Simulation summary

NaMg2Pd2Pt (space group P4/mmm, tetragonal)
functional: DFT-r2SCAN
intrinsic resistivity at 300 K: 3.8 μΩ·cm

FeAu3 (space group P4/mmm, tetragonal)
functional: DFT-r2SCAN
volume: 16.6 Å3/atom

YPt2Cd (space group Fm-3m, cubic)
functional: DFT-r2SCAN
ΔH_f: -0.89 eV atom⁻¹

Zr4O2N3F3 (space group P1, triclinic)
functional: r2SCAN+D4
volume: 12.3 Å3/atom

perovskite SrHfS3 (space group Pnma)
functional: DFT-r2SCAN
density ρ: 5.28 g/cm^3
E_hull (compound itself excluded from the hull): -21 meV atom⁻¹
E_coh: 5.50 eV atom⁻¹

CaCu2Ge2 (space group I4/mmm, tetragonal)
functional: DFT-r2SCAN
photon-energy span of the hyperbolic band: 0.00 eV
lightness in CIE L*a*b* colour space: 67
colour coordinate b*: -5
plasma energy (minimum over polarisation directions): 5.47 eV
plasmonic figure of merit −ε′/ε″ at 633 nm: 0.00
reflectance at 633 nm: 36 %

NaCaYF6 (space group P3), temperature: 300
functional: DFT-r2SCAN
phonon thermal conductivity κ_ph in the direction where it is highest, from the Boltzmann equation with r2SCAN at 300 K: 4.73 W/mK
lattice thermal conductivity along the least conductive direction at 300 K (r2SCAN): 2.90 W/mK
lattice thermal conductivity anisotropy κ_max/κ_min at 300 K (r2SCAN): 1.6
isotopically pure average lattice thermal conductivity at 300 K (r2SCAN, BTE): 3.51 W/mK
mean phonon Γ/ω at 300 K (r2SCAN BTE): 2.9 %
κ-weighted median phonon MFP (r2SCAN, BTE, 300 K): 8.7 nm

Y2O2Te (space group I4/mmm, tetragonal)
functional: DFT-r2SCAN
volume: 19.2 Å3/atom

MgMn2Sb2 (space group P-3m1, trigonal)
functional: r2SCAN+rVV10
volume: 23.8 Å3/atom

BaSnTeS (space group P4/nmm, tetragonal)
functional: r2SCAN+rVV10
calculated Kane parameter E_p for the transition across the lowest direct bandgap: 2.39 eV

BaSi3 (space group P63/mmc)
functional: DFT-PBE
magnetization M: 0.00 μB/atom

K3TlF4 (space group Pm-3m)
functional: a calculation of effective masses (r2SCAN on HSE06's structure, without spin-orbit coupling)
lowest hole effective mass in any crystal direction: 0.63 m_0
m_h* along the heaviest direction: 0.63 m_0
energy separation between the highest and second-highest valence bands at the VBM k-point: 2.70 eV
minimum energy separation to the next conduction band for states near the CBM: 1.08 eV
smallest energy separation to the next band among states near the valence band maximum: 2.59 eV
mean m* of the heavier charge carrier (r²SCAN): 0.75 m_0